formula, symmetry, system, theory, N(E) within ~0.2 eV of EF [states/eV per atom]
Ni₄HfMg₃(110), No. 123, 4.3 Å film, HSE06, 0.356